Calculations on NiRu (P4/mmm) with DFT (r2SCAN) yield a density of 11.01 g/cc, an energy relative to the most stable decomposition products of 189 meV/atom, a cohesive energy per atom of 5.29 eV per atom and a N(EF) of 1.15 per eV per atom.
With DFT (r2SCAN), we obtain for Ir₃Ru (I4/mmm) a density of 20.08 g/cc, an energy relative to the most stable decomposition products of 1 meV/atom, a cohesive energy per atom of 6.93 eV per atom and a N(EF) of 0.83 per eV per atom.